DFT results

Task: estimate the GGA-PBE result for Ga4SeS5 (P1, #1).
Answer: heat of formation -0.7 eV atom⁻¹

Task: estimate the r2SCAN meta-GGA result for an atomically thin sheet of tantalum vanadium oxide (TaVO5) (P2_1/m, #11) (thickness 1 layer) (remark: doubtful: it includes the strain energy of another functional's geometry).
Answer: heat of formation -2.7 eV atom⁻¹

Q: What does GGA-PBEsol give for Ag2AlGaSe4 (I-4)?
A: The heat of formation is -0.5 eV atom⁻¹.

Q: What does GGA-PBE give for intermetallic Mn2Co2Al3In (Fmmm, #69)?
A: The heat of formation is -0.2 eV atom⁻¹.

Task: estimate the SevenNet-0 (machine-learned potential) result for Sc9B3InSn2 (P-3m1).
Answer: heat of formation -0.6 eV atom⁻¹

Task: estimate the GGA-PBEsol result for TiNbC (P3m1).
Answer: heat of formation -0.6 eV atom⁻¹

Task: estimate the GGA-PBEsol result for In2Sb2Se3Te3 (Imm2, #44).
Answer: heat of formation -0.2 eV atom⁻¹

Task: estimate the DFT-LDA result for MoWS2Te2 (Pm, #6) (remark: doubtful: it includes the strain energy of another functional's geometry).
Answer: heat of formation -0.6 eV atom⁻¹

Task: estimate the r2SCAN+D3(BJ) result for an atomically thin sheet of palladium tantalum niobium sulfide (PdTaNbS6) (Cm, #8) (thickness 1 layer).
Answer: heat of formation -0.9 eV atom⁻¹

Q: What does r2SCAN meta-GGA give for NbSi3C4 (R3m)?
A: The heat of formation is -0.1 eV atom⁻¹.

Q: What does optB88-vdW give for an atomically thin sheet of tungsten molybdenum selenide (WMoSe4) (Pmma, #51) (thickness 1 layer) (remark: doubtful: it includes the strain energy of another functional's geometry)?
A: The heat of formation is -0.5 eV atom⁻¹.

Q: What does GGA-PBE give for CrSiTe3 (R-3) (remark: doubtful: it includes the strain energy of another functional's geometry)?
A: The heat of formation is -0.2 eV atom⁻¹.